First-principles data

CaSiTeO6 (P312) | r²SCAN (remark: without LO-TO splitting) | highest Γ-point phonon frequency 755 1/cm
Sr5Cr5O14 (R-3m) | r2SCAN+U (remark: has imaginary modes; without LO-TO splitting) | highest Γ-point phonon frequency 861 1/cm
MgNiO2 (P4/mmm) | PBEsol+U (remark: without LO-TO splitting) | highest Γ-point phonon frequency 509 1/cm
tetragonal lead tellurite | r²SCAN (remark: without LO-TO splitting) | highest Γ-point phonon frequency 746 1/cm
double perovskite Sr<sub>2</sub>CeIrO<sub>6</sub> | r²SCAN (remark: without LO-TO splitting) | highest Γ-point phonon frequency 703 1/cm
monoclinic Ca<sub>2</sub>N<sub>2</sub>S (C2/c, monoclinic) | r²SCAN (remark: without LO-TO splitting) | highest Γ-point phonon frequency 1545 1/cm
Ba3Sr4(BO3)3F5 (P63mc) | r²SCAN (remark: has imaginary modes; without LO-TO splitting) | highest Γ-point phonon frequency 1306 1/cm
orthorhombic K<sub>4</sub>Cu<sub>2</sub>SbAs (Amm2, orthorhombic) | r2SCAN+rVV10 (remark: without LO-TO splitting) | highest Γ-point phonon frequency 279 1/cm
cubic Cu<sub>2</sub>MnIn intermetallic (Fm-3m, cubic) | r²SCAN (remark: without LO-TO splitting) | highest Γ-point phonon frequency 194 1/cm
YCo2Ge2 (I4/mmm) | r²SCAN (remark: without LO-TO splitting) | highest Γ-point phonon frequency 296 1/cm
SrVO3 (I4/mcm) | r2SCAN+U (remark: without LO-TO splitting) | highest Γ-point phonon frequency 746 1/cm
monoclinic Sr<sub>2</sub>CaTeO<sub>6</sub> (P2<sub>1</sub>/c, monoclinic) | r²SCAN (remark: without LO-TO splitting) | highest Γ-point phonon frequency 732 1/cm